Simulation summary

TaAs (I41md), free-standing 0.59 nm thick (001) film, 4 atomic layers, unlike faces with the top one Ta-terminated, with 8.4 O atoms/nm² adsorbed in an ordered layer on the top face; RPBE on rescaled r2SCAN geometries (remark: not checked against measurements); adsorption energy per O atom relative to ½ O<sub>2</sub> (negative = bound, no ZPE) -4.47 eV